Simulation summary

formula	space group	system	theory	remark	result
zircon-type hafnium silicate	-	substitutional Ba on the Hf site, 1/8 substitution	PBEsol	-	net spin magnetisation per cell 1.997 μ_B; largest atomic spin magnetic moment 0.165 μ_B
wolframite nickel tungstate	-	substitutional As on the O site (next to 2 Ni and 1 W), 1/16 substitution	PBEsol	not the ground state; doubtful: the moment doesn't fit the electron count, so bands are partly filled on this k-mesh	net spin magnetisation per cell 5.138 μ_B; largest atomic spin magnetic moment 1.445 μ_B
Al3As3In4P4	P1	neutral As vacancy (next to 3 Al and 1 In), cell size N_atoms = 28	r2SCAN+D3(BJ)	-	net spin magnetisation per cell 0.966 μ_B; largest atomic spin magnetic moment 0.092 μ_B
β-beryllium oxide	-	substitutional Rh on the Be site, 1/16 substitution	r²SCAN	-	net spin magnetisation per cell 3 μ_B
antiperovskite OSnSr3	-	substitutional S on the Sn site, 1/8 substitution	TM	-	net spin magnetisation per cell 0.001 μ_B; largest atomic spin magnetic moment 0.000 μ_B
MgCd2Hg2S5	Imm2	neutral Hg vacancy (site 2 of 2), 30-atom cell	r²SCAN	doubtful: the moment doesn't fit the electron count, so bands are partly filled on this k-mesh	net spin magnetisation per cell 1.61 μ_B; largest atomic spin magnetic moment 0.207 μ_B
pyrite-type GeN2	Pa-3	substitutional Br on the Ge site, 1/8 substitution	PBEsol	-	net spin magnetisation per cell 0.999 μ_B; largest atomic spin magnetic moment 0.275 μ_B
HMnOCl	Cmc21	neutral Mn-on-Cl antisite, 32-atom cell	BEEF-vdW	-	net spin magnetisation per cell 4 μ_B; largest atomic spin magnetic moment 4.489 μ_B
2H-silicon carbide	P63mc	substitutional Se on the C site, 1/36 substitution	Hartree-Fock	doubtful	net spin magnetisation per cell 2 μ_B
scheelite-type strontium molybdate	-	substitutional Sc on the Mo site, 1/4 substitution	r²SCAN	-	net spin magnetisation per cell 3 μ_B; largest atomic spin magnetic moment 0.576 μ_B
3R beta-CuCNS	R3m	Sb substituting for C, 1 in 8	LDA	-	net spin magnetisation per cell 0.914 μ_B; largest atomic spin magnetic moment 0.179 μ_B
Ba2BiNbO6	R3	neutral Ba vacancy (site 2 of 2), 30-atom cell	PBEsol	doubtful	net spin magnetisation per cell 0.422 μ_B; largest atomic spin magnetic moment 0.064 μ_B
ordered MgGa0.5Al1.5O4	R3m	substitutional N on the O site (next to 3 Al and 1 Mg), 1/32 substitution	PBEsol	-	net spin magnetisation per cell 1 μ_B; largest atomic spin magnetic moment 0.534 μ_B
MgMoN2	P63/mmc	substitutional Ag on the Mo site, 1/8 substitution	optB88-vdW	doubtful: the moment doesn't fit the electron count, so bands are partly filled on this k-mesh	net spin magnetisation per cell 1.748 μ_B; largest atomic spin magnetic moment 0.260 μ_B
CsNa2SbSe4	I-42m	neutral Cs vacancy, cell size N_atoms = 32	AM05	doubtful	net spin magnetisation per cell 0.373 μ_B; largest atomic spin magnetic moment 0.053 μ_B
K3NO3	I4cm	Cl substituting for O (6-fold site), 1 in 12	MS-B86bl	-	net spin magnetisation per cell 1 μ_B; largest atomic spin magnetic moment 0.243 μ_B
Sr3RuO6	R-3	neutral Sr vacancy, 40-atom cell	HISS	-	net spin magnetisation per cell 6 μ_B; largest atomic spin magnetic moment 1.298 μ_B
titanium dibromide	C2/m	neutral Ti interstitial, cell size N_atoms = 36	rVV10	-	net spin magnetisation per cell 2 μ_B; largest atomic spin magnetic moment 1.528 μ_B
gadolinium fluorosulfide	P4/nmm	neutral F interstitial, cell size N_atoms = 24	r²SCAN	doubtful: the cell isn't fully relaxed	net spin magnetisation per cell 57 μ_B; largest atomic spin magnetic moment 6.993 μ_B
ordered SnGe1.5Si0.5N4	Imm2	substitutional Bi on the Ge site (4-fold site), 1/6 substitution	HSE12s	doubtful	net spin magnetisation per cell 0.000 μ_B; largest atomic spin magnetic moment 0.000 μ_B
ceria (CeO2)	Fm-3m	substitutional W on the Ce site, 1/16 substitution	vdW-DF-cx+U+SOC	doubtful: the moment doesn't fit the electron count, so bands are partly filled on this k-mesh	net spin magnetisation per cell 1.685 μ_B; largest atomic spin magnetic moment 0.750 μ_B; largest orbital moment magnitude on any atom 0.139 μ_B
NbRuCoAl	P4mm	neutral Al vacancy (site 2 of 3), 48-atom cell	PBEsol	not the ground state; doubtful	net spin magnetisation per cell 6.77 μ_B
LiMn2Se6Zr	P-3m1	neutral Se vacancy (next to 3 Zr), cell size N_atoms = 30	r2SCAN+rVV10	doubtful	net spin magnetisation per cell 21.92 μ_B
LiNbO3-type lithium tantalate	-	substitutional Ga on the Ta site, doped with 12.5% gallium	PBEsol	-	net spin magnetisation per cell 2 μ_B; largest atomic spin magnetic moment 0.471 μ_B
hexagonal perovskite barium nickelate	-	substitutional Ir on the Ni site, 1/6 substitution	GAM	-	net spin magnetisation per cell 1 μ_B; largest atomic spin magnetic moment 0.779 μ_B
SrRu2O6	P-31m	Si substituting for O, 5.56% Si	PBEsol+SOC	doubtful: a missing or small moment may come from starting with too little spin, or none	net spin magnetisation per cell 0.027 μ_B; largest atomic spin magnetic moment 0.065 μ_B; largest orbital moment magnitude on any atom 0.003 μ_B
B-tantalum pentoxide	-	substitutional Mn on the Ta site, 1/8 substitution	r²SCAN	-	net spin magnetisation per cell 2 μ_B; largest atomic spin magnetic moment 1.869 μ_B
zinc blende ZnPo	-	neutral Zn interstitial, cell size N_atoms = 32	r2SCAN+rVV10	-	net spin magnetisation per cell 0.000 μ_B; largest atomic spin magnetic moment 0.000 μ_B
AlBiF6	R-3	substitutional Hf on the Bi site, 1/4 substitution	PBEsol	-	net spin magnetisation per cell 1 μ_B; largest atomic spin magnetic moment 0.072 μ_B
strontium orthostannate	P42/ncm	substitutional Bi on the Sn site, 1/4 substitution	HSE06	doubtful	net spin magnetisation per cell 0.500 μ_B; largest atomic spin magnetic moment 0.116 μ_B
AgGaO8Se2	C2/m	neutral Ga vacancy, cell size N_atoms = 48	LDA	-	net spin magnetisation per cell 3 μ_B; largest atomic spin magnetic moment 0.358 μ_B
SnGe3O8	P2/m	neutral Ge vacancy (site 1 of 2), 48-atom cell	PBEsol	doubtful: the moment doesn't fit the electron count, so bands are partly filled on this k-mesh	net spin magnetisation per cell 3.705 μ_B; largest atomic spin magnetic moment 0.470 μ_B